{"compound": "freestanding HfO₂ membrane with (100) faces and 6 cation layers, derived from the cubic Fm-3m polymorph", "system": "bare surfaces, constrained to its original symmetry", "method": "r2SCAN on r2SCAN+rVV10 geometries", "remark": "not checked against measurements; keeps its phase only while its symmetry is held", "surface formation energy (mean of both faces) [J/m²]": 2.7, "ΔE_tot w.r.t. the bulk P21/c phase [meV per cation]": 941.4, "magnitude of the vacuum potential step across the slab [eV]": 0.00}
{"compound": "unsupported 7-cation-layer Hf₀.₅Zr₀.₅O₂ (100) slab cleaved from the antipolar Pbca phase", "system": "clean slab, Hf and Zr on alternating planes, indexed to a 10.0 × 5.2 × 5.1 Å bulk cell", "method": "r2SCAN+rVV10", "remark": "not checked against measurements", "surface formation energy (mean of both faces) [J/m²]": 2.3, "ΔE_tot w.r.t. the bulk P21/c phase [meV per cation]": 569.0, "bulk energy of the parent phase with respect to monoclinic P21/c bulk [meV per cation]": 21.6, "magnitude of the vacuum potential step across the slab [eV]": 0.15}
{"compound": "substrate-free ZrO₂ film 8 cation layers thick, cut parallel to the (100) plane of the tetragonal P42/nmc crystal", "system": "Miller indices referred to a 3.6 × 3.6 × 5.2 Å cell, 1 HF adsorbed per 37 Å² surface cell on each side", "method": "r2SCAN on r2SCAN+rVV10 geometries", "remark": "not checked against measurements", "surface formation energy (mean of both faces, relative to the crystal and free HF at 0 K) [J/m²]": 0.5, "E_rel w.r.t. monoclinic P21/c bulk and HF(g) at 0 K [meV per cation]": 214.1, "bulk energy of the parent phase with respect to monoclinic P21/c bulk [meV per cation]": 79.8}